rhombohedral MgInAlO4 (R3m, rhombohedral), at 6 GPa
functional: DFT (PBEsol)
cell length a: 3.246 angstrom
unit cell dimension c: 24.86 angstrom
ρ: 5.053 g/cc
mean NN distance: 1.922 angstrom
d_min(O–first shell): 1.842 angstrom
longest O bond length in the first coordination shell: 2.152 angstrom

orthorhombic Ti2VC3 (Immm, orthorhombic), -0.5% biaxial strain in the (100) plane
functional: DFT (PBEsol)
cell length a: 2.998 angstrom
b lattice parameter: 4.211 angstrom
unit cell dimension c: 8.942 angstrom
ρ: 5.376 g/cc
mean NN distance: 2.097 angstrom
d_min(Ti–first shell): 2.106 angstrom

hexagonal NbW3Se8 (P-6m2, hexagonal), +2% biaxial strain in the (0001) plane
functional: r2SCAN+rVV10
cell length a: 3.406 angstrom
unit cell dimension c: 25.91 angstrom
ρ: 8.139 g/cc
mean NN distance: 2.562 angstrom
d_min(Se–first shell): 2.553 angstrom
longest Se bond length in the first coordination shell: 2.588 angstrom

tetragonal WO3 (P-421m, tetragonal), -2% biaxial strain in the (001) plane
functional: DFT (PBE)
cell length a: 7.493 angstrom
unit cell dimension c: 4.045 angstrom
ρ: 6.780 g/cc
mean NN distance: 1.827 angstrom
d_min(W–first shell): 1.759 angstrom
longest W bond length in the first coordination shell: 2.285 angstrom
measured: unstrained WO3 (P21/c): density = 7.16 g/cm³

Ba2LaIrO6 (R-3), -1.2% biaxial strain in the (0001) plane
functional: DFT (PBE)
cell length a: 6.061 angstrom
unit cell dimension c: 15.08 angstrom
ρ: 7.290 g/cc
mean NN distance: 2.186 angstrom
d_min(O–first shell): 1.982 angstrom
longest O bond length in the first coordination shell: 1.982 angstrom

VReSe2S2, two-dimensional crystal, +0.5% uniaxial strain in its plane, at right angles to a shortest lattice vector
functional: DFT (PBE)
cell length a: 3.195 angstrom
b lattice parameter: 5.577 angstrom
mean NN distance: 2.401 angstrom
separation of the outermost nuclei along the surface normal: 3.371 angstrom
d_min(S–first shell): 2.345 angstrom
longest S bond length in the first coordination shell: 2.381 angstrom

Ti3SnO8 (Immm)
functional: r2SCAN meta-GGA
cell length a: 6.032 angstrom
b lattice parameter: 6.564 angstrom
unit cell dimension c: 6.568 angstrom
ρ: 4.984 g/cc
mean NN distance: 1.962 angstrom

monoclinic NaNiSn3O8 (Cm, monoclinic)
functional: PBE+U
cell length a: 14.66 angstrom
b lattice parameter: 3.209 angstrom
unit cell dimension c: 10.28 angstrom
β angle of the conventional unit cell: 133.4 deg

cubic C (Fd-3m, cubic)
functional: DFT (PBEsol)
cell length a: 3.555 angstrom
ρ: 3.552 g/cc
mean NN distance: 1.539 angstrom
measured: a = 3.57 Å (cubic, 298 K), density = 3.5 g/cm³ (diamond, 300 K)

rhombohedral RuCo3Si4 (R3, rhombohedral)
functional: DFT (PBEsol)
cell length a: 6.319 angstrom
unit cell dimension c: 7.797 angstrom
ρ: 7.210 g/cc
mean NN distance: 2.307 angstrom
d_min(Co–first shell): 2.289 angstrom
longest Co bond length in the first coordination shell: 2.791 angstrom

IrPtSi2 (Pmn21), +0.5% uniaxial strain along [100]
functional: r2SCAN meta-GGA
cell length a: 3.563 angstrom
b lattice parameter: 5.442 angstrom
unit cell dimension c: 6.035 angstrom
ρ: 12.58 g/cc
mean NN distance: 2.400 angstrom
d_min(Pt–first shell): 2.399 angstrom

monoclinic HfPdSe4 (P2/m, monoclinic), +3% biaxial strain in the (100) plane
functional: rev-vdW-DF2
cell length a: 5.677 angstrom
b lattice parameter: 3.865 angstrom
unit cell dimension c: 6.354 angstrom
ρ: 7.159 g/cc
mean NN distance: 2.602 angstrom
d_min(Hf–first shell): 2.667 angstrom